DFT results

Q: What does HSE06 give for Ba2Zn2PAsO (Cm, monoclinic)?
A: The calculated widest gap near the Fermi level is 1.583 eV and the calculated gap between filled and empty levels is 1.583 eV.

Q: What does r²SCAN give for Al substituting for Ge in Co6SiGe2 (P-62m) (1 in 6) (remark: doubtful)?
A: The net spin moment of the cell is 22.13 μB.

Task: estimate the PBEsol result for Cd substituting for Ag (site 3 of 4) in Ag4Zn8Ga (Pmm2) (6.25% Cd).
Answer: density of states within about 0.4 eV of the Fermi level 0.254 states/eV per atom

Task: estimate the PBEsol result for a thin (010)-oriented layer of BeZnS2 (thickness ≈ 7 Å, indexed as {110} in the underlying cubic cell, Se substituted for the outermost S).
Answer: ionization potential 5.97 eV

Task: estimate the PBEsol result for a (010) slab of SnSi8C (Cm, monoclinic) (film 7.4 angstroms in thickness).
Answer: work function 4.82 eV

Q: What does OFR2 give for TaN (P-62m)?
A: The density of states within about 0.4 eV of the Fermi level is 0.100 states/eV per atom.

Q: What does PBEsol give for a (10-10) slab of La3Rh2NiSn3 (P-62m, hexagonal) (film 6.5 angstroms in thickness)?
A: The surface energy is 1.20 J/m².

Task: estimate the DD-r2SCANH result for neutral interstitial silicon in ordered Sn0.1Si0.9 (I-4, tetragonal) (simulation box of 30 atoms) (remark: doubtful).
Answer: net spin moment of the cell 0.000 μB